First-principles data

At the MACE-MPA-0 (machine-learned potential) level, Ti2CrIr2CuGa2 (P-4m2) (P-4m2 order with 67% unlike pairs) shows a relative energy taking the P-4m2 atomic ordering with 100% unlike-species pairs as zero of 93.33 meV atom⁻¹.